Computed values

Σ11 (441)/(-2-25)[1-10] asymmetric tilt grain boundary in CsCl-type NiAl by DFT (r2SCAN) => distance from the centre of the largest interstitial void to the nearest atomic nucleus 1.96 angstrom